First-principles data

Within r2SCAN+rVV10, copper (110) surface, bare before adsorption, with 5.6 × 10¹⁴ Cl atoms/cm² adsorbed (cell area 0.72 nm²) is found to have a number of broken back bonds in the cell of 0.0.
Si(111), with one H on each top Si atom, after replacing 0.9 H per nm² by Cl (1.15 nm² cell) was studied in r2SCAN+rVV10, where its number of broken back bonds in the cell equals 0.0.
Within r2SCAN+rVV10, hydroxylated m-HfO2(-111) (2.3 nm⁻² terminal OH, 2.3 nm⁻² bridging OH) with 4.6 nm⁻² adsorbed HF (cell area 1.31 nm²) (remark: a rebuilt layer, which a real surface needn't reach) is found to have a number of broken back bonds in the cell of 3.